First-principles data

Within HSE06, Ni on Ge's site in rutile GeO2 (P42/mnm) (charge -2, spin 1, about D2h symmetry, nucleus: Ni with 6 O at 1.99 to 2.01 Å, part of the defect and with the most spin) (remark: transition-metal guests' couplings missed their lab check; the orbital term is left out, and may be large) is found to have a b(⁶¹Ni) (A∥ = a_iso + 2b) of -3.17 MHz.
Ni at the Mg position (Ni_Mg) in MgO (charge +1, spin 1/2, about D4h symmetry, nucleus: Ni with 6 O at 1.94 to 2.13 Å, part of the defect and with the most spin) was studied in PBEsol on HSE06 geometries (remark: transition-metal guests' couplings missed their lab check; the orbital term is left out, and may be large), where its b(⁶¹Ni) (A∥ = a_iso + 2b) equals -66.0 MHz.
Within DD-PBE0 on HSE06 geometries, Ni at the Ti position (Ni_Ti) in tetragonal SrTiO3 (charge -2, spin 1, about C4h symmetry, nucleus: Ni with 6 O at 2.04 Å, part of the defect and with the most spin) (remark: transition-metal guests' couplings missed their lab check; some of the distortion may be the host's own; the orbital term is left out, and may be large) is found to have a b(⁶¹Ni) (A∥ = a_iso + 2b) of -0.03 MHz.
Within DD-PBE0 on HSE06 geometries, Ni at the Si position (Ni_Si) in 3C-SiC (3C polytype, charge +1, spin 1/2, about C3v symmetry, nucleus: Ni with 4 C at 1.92 to 1.93 Å, part of the defect and with the most spin) (remark: transition-metal guests' couplings missed their lab check; the orbital term is left out, and may be large) is found to have a b(⁶¹Ni) (A∥ = a_iso + 2b) of -45.1 MHz.
Within DD-PBE0 on HSE06 geometries, a substitutional Ni atom (Ni_C) in C (Fd-3m) (charge +1, spin 1/2, about C2v symmetry, nucleus: Ni with 4 C at 1.75 to 1.78 Å, part of the defect and with the most spin) (remark: transition-metal guests' couplings missed their lab check; the orbital term is left out, and may be large) is found to have a b(⁶¹Ni) (A∥ = a_iso + 2b) of -46.5 MHz.
Ni at the Si position (Ni_Si) in Si2N2O (Cmc2_1) (charge -2, spin 1, about C1 symmetry, nucleus: Ni with 1 O at 1.88 Å and 3 N at 1.93 to 1.96 Å, part of the defect and with the most spin) was studied in DD-PBE0 on HSE06 geometries (remark: transition-metal guests' couplings missed their lab check; the orbital term is left out, and may be large), where its b(⁶¹Ni) (A∥ = a_iso + 2b) equals 10.2 MHz.